First-principles data

trigonal BaRuVO6 in P312, trigonal by DFT (r2SCAN) (remark: has imaginary modes; without LO-TO splitting) → maximum zone-center phonon frequency (no LO-TO splitting) 695 cm-1